Computed values

r2SCAN meta-GGA gives La2VIr4Si3 (lanthanum vanadium iridium silicide) [No. 115] an enthalpy of formation of -1.02 eV/atom. r²SCAN+rVV10 predicts that PmSCl [No. 14] has an enthalpy of formation of -2.57 eV/atom. r²SCAN+rVV10 predicts that Sc4Bi3Te (scandium bismuth telluride) [No. 65] has an enthalpy of formation of -0.98 eV/atom. r2SCAN meta-GGA predicts that intermetallic Mg2Pt3Ga [No. 166] has an enthalpy of formation of -0.81 eV/atom. r2SCAN meta-GGA gives Sr3Fe3N5 (strontium iron nitride) [No. 2] an enthalpy of formation of -0.65 eV/atom. r2SCAN meta-GGA gives intermetallic Ba5Rh2 [No. 15] an enthalpy of formation of -0.18 eV/atom. r2SCAN meta-GGA gives Pd3NiZrHf2As4 [No. 6] an enthalpy of formation of -0.85 eV/atom. r2SCAN meta-GGA predicts that Pd6GaAl2 [P42/mnm] has an enthalpy of formation of -0.72 eV/atom. r²SCAN+rVV10 predicts that C13H18N2O [No. 4] has an enthalpy of formation of -0.14 eV/atom. r2SCAN meta-GGA predicts that Na3SF [No. 62] has an enthalpy of formation of -1.91 eV/atom. r²SCAN+rVV10 predicts that C11H13N2O2PS [P-1] has an enthalpy of formation of -0.23 eV/atom. r2SCAN meta-GGA gives Ru5GaGe4 (ruthenium gallium germanide) [No. 123] an enthalpy of formation of -0.26 eV/atom. r2SCAN meta-GGA gives intermetallic Hf2WNi [No. 123] an enthalpy of formation of -0.14 eV/atom. r2SCAN meta-GGA gives intermetallic V3W2Mo3 [No. 71] an enthalpy of formation of -0.10 eV/atom. r2SCAN meta-GGA gives CeB6 (cerium boride) [No. 221] an enthalpy of formation of -0.58 eV/atom. Experimentally, it has a formation enthalpy of -351.46 kJ/mol (298 K). r2SCAN meta-GGA gives Y5ZrPt6 [Immm] an enthalpy of formation of -1.23 eV/atom. r2SCAN meta-GGA predicts that Y4S3 [C2/m] has an enthalpy of formation of -1.95 eV/atom. r²SCAN+rVV10 gives TlPa2S5 (thallium protactinium sulfide) [No. 140] an enthalpy of formation of -1.62 eV/atom. r2SCAN meta-GGA predicts that NiRhPt2 [I4/mmm] has an enthalpy of formation of -0.07 eV/atom. r2SCAN meta-GGA predicts that La2CuGe6 (lanthanum copper germanide) [No. 38] has an enthalpy of formation of -0.49 eV/atom. r²SCAN+rVV10 predicts that OsAg3I2Br6 [No. 12] has an enthalpy of formation of -0.28 eV/atom. r²SCAN+U gives Tb5V2O12 (terbium vanadium oxide) [No. 2] an enthalpy of formation of -3.52 eV/atom. r2SCAN meta-GGA gives Ba2Au6GeSb [C2/m] an enthalpy of formation of -0.50 eV/atom. r2SCAN meta-GGA gives V2Zn3TeO10 [No. 14] an enthalpy of formation of -1.97 eV/atom.